HSE06-D3(BJ)//r2SCAN+rVV10 predicts that the reaction O-H* + MoO2Cl2 → O-MoO2Cl* + HCl at a full inhibitor layer of 3-hexyne (bound by hexyne + H* → C6H11*; 2.7 per nm²) on amorphous TiO₂ with 4.1×10¹⁴ OH/cm² (simulation cell cross-section 1.46 nm²) (remark: not checked against measurements; an unconfirmed saddle; one patch of a glass that a learned potential made) has a ΔE‡ relative to the separated reactants of -0.73 eV, an ETS − EIS, with the adsorbed state as initial state (IS) of 0.07 eV and a transition-state energy difference between the inhibited and uninhibited surfaces (inhibited − uninhibited, each at its best site) of 0.33 eV.

LAK on r2SCAN geometries predicts that an H atom (neighbours In at 1.73 Å (which has 5 O), In at 2.09 Å (5 O); nearest O at 2.39 and 2.69 Å) at an O vacancy holding one H (charge +1; as H on metal; the missing O was bonded to 4 In; nearest metals In at 2.1 Å, In at 2.2 Å, In at 2.3 Å, In at 3.0 Å and Ga at 3.3 Å) in a-In-Ga-O (cation ratio In:Ga = 3:1) (remark: such values missed their lab check, which had only other elements; a learned potential made the glass) has an electric quadrupole coupling constant C_Q of the ²H nucleus of 0.061 MHz and an EFG tensor asymmetry of 0.49.